DFT results

When orthorhombic CsMg3ZnPAs2 (Pmm2) is calculated with GGA-PBEsol, the optical constant k at λ = 193 nm is 1.939.